First-principles data

| Crystal | System | Functional | Remark | Result |
|---|---|---|---|---|
| adsorbate-free Mo(110) | surface Mo atom (bonded to 10 Mo, and to F of the adsorbate; level with the adsorbate-free surface's top heavy atom; one of 2 alike) beside intact adsorbed CF3, coverage 0.89 × 10¹⁴ cm⁻² | PBEsol ΔSCF on r2SCAN+rVV10 geometries | its lab check passed, but had no case like this | Mo 3d5/2 BE (vs. EF, one-point calibration to experiment) 227.80 eV; Mo 3d5/2 core-level shift with respect to the substrate line -0.10 eV |
| diamond(111) with a full monolayer of H, one on each top C | Mo atom (in ClMoO2; bonded to 2 O and Cl, and to C of the surface) of the adsorbed product of the step C-H* + MoO2Cl2 → C-MoO2Cl* + HCl, coverage 1.14 × 10¹⁴ cm⁻² | HSE06 ΔSCF on r2SCAN+rVV10 geometries | its lab check passed, but had no case like this; its calibration, in a metal, may not carry over; the product may have lower forms; less sure, as electrons probably drifted into a level that the hole pulls down; functionals disagree widely; less sure for a transition metal in a compound | Mo 3d5/2 core-level binding energy (CLBE, from the surface's pre-adsorption vacuum level, aligned to one measured peak) 236.17 eV |
| adsorbate-free Ir(111) | Mo atom (in Cl3Mo; bonded to 3 Cl, and to 3 Ir of the surface) of the adsorbed product of the step MoCl4* → MoCl3* + Cl* (earlier: MoCl5 dissociates at its bond to Cl), coverage 0.98 × 10¹⁴ cm⁻² | r2SCAN ΔSCF on r2SCAN+rVV10 geometries | its lab check passed, but had no case like this; its calibration, in a metal, may not carry over; the product may have lower forms; less sure for a transition metal in a compound | Mo 3d5/2 BE (vs. EF, one-point calibration to experiment) 228.68 eV |